Simulation summary

Calculations on monoclinic TiAu2Ag6 [C2/m, #12] with PBEsol yield an average nearest-neighbor distance at the 12-coordinate Ti site of 2.845 angstrom.
Calculations on monoclinic Ti2WRu4Co [C2/m, #12] with r2SCAN yield an average nearest-neighbor distance at the 12-coordinate Ti site of 2.724 angstrom.
Calculations on monoclinic TiVB6 [Cm, #8] with r2SCAN yield an average nearest-neighbor distance at the 12-coordinate Ti site of 2.298 angstrom.